At the DFT-LDA level, the point defect Fᵢ× in silicon (32-atom supercell, elemental reference states) (remark: doubtful: it includes the strain energy of another functional's geometry) shows a formation enthalpy of -2.0 eV.
According to DFT (PBE), the point defect As_{Ga}× (site 2 of 5) in triclinic Al1 As6 Ga5 in P1 (24-atom supercell, elemental reference states) (remark: doubtful: it includes the strain energy of another functional's geometry) has a formation enthalpy of 2.0 eV.
According to DFT (PBEsol), a neutral Al vacancy (site 2 of 4) in InGaAl4N6 in Cm (36-atom cell, from the pure elements) has a formation enthalpy of 9.3 eV.
At the r2SCAN meta-GGA level, a neutral O vacancy in HfO2 in P42/nmc (24-atom cell, Hf-rich) shows a formation enthalpy of 0.9 eV.
According to PBE+D3(BJ), the point defect Pb_{Bi}× (site 1 of 2) in kochkarite (PbBi₄Te₇) (36-atom supercell, elemental reference states) (remark: doubtful) has a formation enthalpy of 0.3 eV.
According to DFT (PBE), the point defect Zn_{Se}× (site 2 of 5) in trigonal Cd5 S1 Se5 Zn1 in P3m1 (36-atom supercell, elemental reference states) has a formation enthalpy of 3.6 eV.
According to MACE-MPA-0 (machine-learned potential), the point defect V_{W}× in a sheet of Se1 Te1 W1 (36-atom supercell, elemental reference states) has a formation enthalpy of 1.3 eV.
According to SevenNet-l3i5 (machine-learned potential), the point defect V_{Li}× in ferroelectric lithium niobate in R3c (40-atom supercell, elemental reference states) has a formation enthalpy of 4.7 eV.
According to r2SCAN meta-GGA, the point defect V_{Pd}× in tetragonal Fe1 Ni4 Pd2 Pt1 in P4mm (32-atom supercell, elemental reference states) has a formation enthalpy of 1.3 eV.
At the SevenNet-l3i5 (machine-learned potential) level, the point defect Co_{Nb}× in cubic Co4 Nb1 Ti1 in F-43m (24-atom supercell, elemental reference states) shows a formation enthalpy of 0.6 eV.
According to PET-OMat-S (machine-learned potential), a neutral Te vacancy (site 6 of 7) in W2Mo2SeTe7 in Pm (24-atom cell, from the pure elements) (remark: doubtful: it includes the strain energy of another functional's geometry) has a formation enthalpy of 1.6 eV.
According to PET-MAD-S 1.6 (machine-learned potential), the point defect V_{Nb}× in tetragonal Nb1 Ru6 Ta1 in P4/mmm (32-atom supercell, elemental reference states) has a formation enthalpy of 4.3 eV.
According to r2SCAN+D3(BJ)-ATM, a neutral F interstitial in HInO2 in Pmn21 (32-atom cell, from the pure elements) has a formation enthalpy of 1.0 eV.
According to r2SCAN meta-GGA, the point defect V_{Sb}× (next to 3 Al and 1 Ga) in monoclinic Al4 Ga1 Sb5 in Cm (50-atom supercell, elemental reference states) (remark: doubtful) has a formation enthalpy of 4.0 eV.
At the SevenNet-0 (machine-learned potential) level, the point defect V_{P}× in hexagonal tungsten phosphide in P-6m2 (W-rich limit, 36-atom supercell) shows a formation enthalpy of 1.3 eV.
At the PET-OMat-S (machine-learned potential) level, the point defect Ga_{As}× (next to 4 Ga) in trigonal Al1 As2 Ga2 P1 in P3m1 (24-atom supercell, elemental reference states) shows a formation enthalpy of 1.8 eV.